Calculated properties

DFT-r2SCAN gives the ordered Sn0.5Ge0.5O2(0 0 1) surface [Pmmm, #47] (d_slab = 9.8 Å) a γ_surf of 1.25 J/m^2.
WC gives the (001) surface of AgCuAl [P21/m] (8.2 Å film) (remark: doubtful: it includes the strain energy of another functional's geometry) a γ_surf of 1.63 J/m^2.
DFT (LDA) gives the Al1 Co2 Zr1(1 1 0) surface [Fm-3m, #225] (d_slab = 6.4 Å) (remark: doubtful: it includes the strain energy of another functional's geometry) a γ_surf of 2.24 J/m^2.
DFT-HSE06 predicts that the Al1 As1 In1 Sb1(11-20) surface [P3m1, #156] (d_slab = 4.3 Å) has a γ_surf of 0.44 J/m^2.
DFT-HSE06 predicts that the (010) surface of Rb4Hg2O [C2/m] (10.6 Å film) (remark: doubtful: it includes the strain energy of another functional's geometry) has a γ_surf of 0.14 J/m^2.
PET-MAD-S 1.6 (machine-learned potential) gives the Au4 Y1 Zn3(10-10) surface [R-3m, #166] (d_slab = 5.1 Å) a γ_surf of 0.96 J/m^2.
DFT-r2SCAN gives the Au1 Cl6 Cs2 Cu1(1 0 0) surface [I4/mmm, #139] (d_slab = 7.1 Å) a γ_surf of 0.15 J/m^2.
PET-OMAD-S (machine-learned potential) predicts that the Mg1 Ni1 O3(0001) surface [R-3, #148] (d_slab = 9.0 Å) has a γ_surf of 0.79 J/m^2.
DFT-r2SCAN gives the Cu3 Pd4 Sn2(0 0 1) surface [C2/m, #12] (d_slab = 15.9 Å) a γ_surf of 1.55 J/m^2.
PET-OMat-S (machine-learned potential) gives the Ba1 Pt1(11-20) surface [P6_3/mmc, #194] (d_slab = 12.5 Å) a γ_surf of 0.53 J/m^2.
DFT-r2SCAN gives the N2 Sr1 Ti1(1 0 0) surface [P4/nmm, #129] (d_slab = 9.6 Å) a γ_surf of 1.38 J/m^2.
MACE-MPA-0 (machine-learned potential) predicts that the (110) surface of Hf5NbRh4 [P4/mmm] (7.0 Å film) has a γ_surf of 1.59 J/m^2.
DFT-r2SCAN gives the Ge1 Mg1 Pd1 Pt1(1 1 0) surface [F-43m, #216] (d_slab = 8.8 Å) a γ_surf of 0.82 J/m^2.
optB88-vdW gives the Ir2 Ta1 Zr1(1 1 0) surface [P4/mmm, #123] (d_slab = 4.2 Å) (remark: doubtful: it includes the strain energy of another functional's geometry) a γ_surf of 2.46 J/m^2.
DFT-r2SCAN predicts that the (001) surface of Ba8AuIn2 [C2/m] (22.7 Å film) has a γ_surf of 0.46 J/m^2.
DFT (LDA) gives the Ca1 S2 Y1(1 1 0) surface [P4/mmm, #123] (d_slab = 11.0 Å) (remark: doubtful: it includes the strain energy of another functional's geometry) a γ_surf of 0.72 J/m^2.
DFT-PBEsol gives the Ca6 S5(0 1 0) surface [C2/m, #12] (d_slab = 17.9 Å) a γ_surf of 0.96 J/m^2.
DFT-r2SCAN predicts that the (11-20) surface of Ge3Si2C [P3m1] (7.4 Å film) (remark: doubtful: it includes the strain energy of another functional's geometry) has a γ_surf of 1.03 J/m^2.
WC predicts that the (11-20) surface of Sr2NiCu [R3m] (6.2 Å film) (remark: doubtful: it includes the strain energy of another functional's geometry) has a γ_surf of 0.99 J/m^2.
HSE12s predicts that the La5 Ru1 Sn2(0 1 0) surface [Pbam, #55] (d_slab = 6.2 Å) (remark: doubtful: it includes the strain energy of another functional's geometry) has a γ_surf of 0.85 J/m^2.
rev-vdW-DF2 gives the Al8 Rh1(1 0 0) surface [I4/mmm, #139] (d_slab = 8.4 Å) (remark: doubtful: it includes the strain energy of another functional's geometry) a γ_surf of 1.15 J/m^2.
DFT-HSE06 predicts that the Co1 W1(10-10) surface [R-3m, #166] (d_slab = 6.2 Å) (remark: doubtful: it includes the strain energy of another functional's geometry) has a γ_surf of 3.01 J/m^2.
PET-MAD-S 1.6 (machine-learned potential) predicts that the Bi1 Fr1 Zn1(11-20) surface [P-6m2, #187] (d_slab = 7.0 Å) has a γ_surf of 0.29 J/m^2.
MS-PBEl predicts that the Al3 Ir1 Mg2(10-10) surface [P6_3/mmc, #194] (d_slab = 9.1 Å) (remark: doubtful: it includes the strain energy of another functional's geometry) has a γ_surf of 0.99 J/m^2.
DFT-r2SCAN predicts that the (11-20) surface of Ba2AuP [R-3m] (9.3 Å film) has a γ_surf of 0.61 J/m^2.
DFT-PBEsol predicts that the (110) surface of Sc5Ir4Pd [P4/mmm] (4.5 Å film) has a γ_surf of 1.76 J/m^2.
DFT-r2SCAN gives the (010) surface of KRuPb2O6 [P21/c] (6.3 Å film) (remark: doubtful) a γ_surf of 0.36 J/m^2.
WC predicts that the ordered RbCl0.2I0.8(0 1 0) surface [Immm, #71] (d_slab = 10.8 Å) (remark: doubtful: it includes the strain energy of another functional's geometry) has a γ_surf of 0.11 J/m^2.
DFT-PBEsol predicts that the (100) surface of PtPb2 [I4/mcm] (10.5 Å film) has a γ_surf of 0.52 J/m^2.
mBEEF predicts that the ordered In0.5Ga0.5As(1 0 0) surface [P-4m2, #115] (d_slab = 18.7 Å) (remark: doubtful: it includes the strain energy of another functional's geometry) has a γ_surf of 0.57 J/m^2.
PET-OMat-S+D3(BJ) (machine-learned potential) gives the Mg1 S1 Se2 Zn2(1 0 0) surface [Imm2, #44] (d_slab = 9.9 Å) a γ_surf of 0.59 J/m^2.
DFT-r2SCAN predicts that the (010) surface of Ag4CuIn [Amm2] (7.4 Å film) has a γ_surf of 0.88 J/m^2.